With PBEsol on HSE06 geometries, we obtain for interstitial H (charge -1; 7.4 Å into the Si from the interface; nearest its centre are H at 0.0 Å, Si at 1.7 Å and Si at 2.3 Å) in a stack of Si4O5N2-covered Si(001) (remark: atoms' shifts narrowly missed their lab check; one small model of the interface) a mean initial-state Si 2p core-level shift (CLS) in binding energy due to the defect for 2 atoms at 2.8 Å from its centre of -0.29 eV, an initial-state contribution to the defect-induced Si 2p binding-energy shift of an atom 3.0 Å from the defect's center of -0.26 eV, an initial-state contribution to the defect-induced Si 2p binding-energy shift of an atom 4.1 Å from the defect's center of -0.51 eV, a mean initial-state Si 2p core-level shift (CLS) in binding energy due to the defect for 2 atoms at 4.4 Å from its centre of -0.27 eV and a mean initial-state Si 2p core-level shift (CLS) in binding energy due to the defect for 3 atoms at 4.5 Å from its centre of -0.29 eV.

Calculations on an O vacancy (charge 0; 2.7 Å into the amorphous SiO2 from the interface at the Si face (0001) of 4H-SiC; nearest its centre are Si at 1.3 Å, Si at 1.4 Å and O at 2.3 Å) in a stack of 4H-SiC slab with SiO2-covered polar surfaces with PBEsol on HSE06 geometries (remark: atoms' shifts narrowly missed their lab check; one small model of the interface) yield an initial-state contribution to the defect-induced Si 2p binding-energy shift of an atom 1.3 Å from the defect's center of -0.11 eV, an initial-state contribution to the defect-induced Si 2p binding-energy shift of an atom 1.4 Å from the defect's center of -0.18 eV, a mean initial-state O 1s core-level shift (CLS) in binding energy due to the defect for 2 atoms at 2.3 Å from its centre of 0.09 eV, an initial-state contribution to the defect-induced O 1s binding-energy shift of an atom 2.4 Å from the defect's center of 0.04 eV, a mean initial-state O 1s core-level shift (CLS) in binding energy due to the defect for 2 atoms at 2.5 Å from its centre of -0.03 eV and an initial-state contribution to the defect-induced O 1s binding-energy shift of an atom 2.7 Å from the defect's center of -0.09 eV.

Calculations on a Si dangling bond (backed by three O) with added Br (charge 0; 2.9 Å into the amorphous SiO2 from the interface; nearest its centre are Br at 1.1 Å, Si at 1.1 Å and O at 2.2 Å) in a stack of SiO2 on Si(001) with PBEsol on HSE06 geometries (remark: atoms' shifts narrowly missed their lab check; one small model of the interface) yield an initial-state contribution to the defect-induced Si 2p binding-energy shift of an atom 1.1 Å from the defect's center of 0.97 eV, a mean initial-state O 1s core-level shift (CLS) in binding energy due to the defect for 2 atoms at 2.2 Å from its centre of 0.26 eV, an initial-state contribution to the defect-induced O 1s binding-energy shift of an atom 2.3 Å from the defect's center of 0.32 eV, a mean initial-state O 1s core-level shift (CLS) in binding energy due to the defect for 2 atoms at 3.5 Å from its centre of 0.01 eV, a mean initial-state O 1s core-level shift (CLS) in binding energy due to the defect for 2 atoms at 3.6 Å from its centre of -0.01 eV and an initial-state contribution to the defect-induced Si 2p binding-energy shift of an atom 3.6 Å from the defect's center of 0.15 eV.

With PBEsol on HSE06 geometries, we obtain for interstitial H (charge -1; 7.4 Å into the Si from the Si/SiO2 interface at the channel's lower face; nearest its centre are H at 0.0 Å, Si at 1.7 Å and Si at 2.4 Å) in a stack of Si(001)/SiO2/Hf0.5Zr0.5O2 stack (remark: atoms' shifts narrowly missed their lab check; one small model of the interface) an initial-state contribution to the defect-induced Si 2p binding-energy shift of an atom 1.7 Å from the defect's center of -0.40 eV, an initial-state contribution to the defect-induced Si 2p binding-energy shift of an atom 2.4 Å from the defect's center of -0.31 eV, a mean initial-state Si 2p core-level shift (CLS) in binding energy due to the defect for 2 atoms at 2.5 Å from its centre of -0.28 eV, an initial-state contribution to the defect-induced Si 2p binding-energy shift of an atom 2.6 Å from the defect's center of -0.40 eV, a mean initial-state Si 2p core-level shift (CLS) in binding energy due to the defect for 2 atoms at 2.7 Å from its centre of -0.34 eV and an initial-state contribution to the defect-induced Si 2p binding-energy shift of an atom 2.8 Å from the defect's center of -0.22 eV.